alpha-quartz silica (0001) (P3221), 5.4-Å-thick slab by DFT-PBEsol → surface energy per unit area 2.3 J m-2; vs experimental value: SiO2 (quartz, P3121): mean surface energy = 0.78 J/m² (powder)
SnGe2Si2 (Cm) by DFT-PBEsol → V/N 23 A^3/atom
monoclinic Pt3PdSi4 (Pm), Pd(Si)^× defect (site 3 of 4), 32-atom supercell by DFT-r2SCAN → average outward movement of the atoms coordinating the defect site 0.068 Å, largest host-atom relaxation distance 0.312 Å
cubic cuprous oxide (Pn-3m), Vac(O)^× defect, 24-atom supercell by PBE0 → calculated maximum gap around the Fermi energy 2.891 eV, calculated occupied-unoccupied gap 2.891 eV; vs experimental value: undoped Cu2O (cuprite, Pn-3m): band gap = 2.1 eV
monoclinic Ni3Al4 (0 0 1) (C2/m), 9.1-Å-thick slab by DFT-PBEsol → average nearest-neighbour interatomic distance 2.374 Å, vertical distance between the film's topmost and bottommost nuclei 7.391 Å, shortest nearest-neighbor distance 2.338 Å
trigonal Cd3Zn3S4Se2 (P3m1) by SevenNet-0 (machine-learned potential) → G_Hill 18.55 GPa, Young's modulus (Voigt–Reuss–Hill average) 50.08 GPa, C11 80.75 GPa, C12 45.57 GPa, C13 37.78 GPa, C33 97.32 GPa
ScInN2 (P4/mmm) by HSEsol → calculated smallest valence-to-conduction band gap at the same k-point 2.065 eV
2H-gallium arsenide (11-20), 12.2-Å-thick slab by HSE06@PBE → ionization energy 5.4 eV; vs experimental value: GaAs (F-43m): ionisation energy = 5.56 eV